[r2SCAN on r2SCAN+rVV10 geometries] bare Ru(0001), reacted PH3 (split into P (on Ru) and 3 × H (on Ru)), coverage 0.99 per nm² (remark: other products may be lower): work function (WF) of the surface with the adsorbed species = 5.08 eV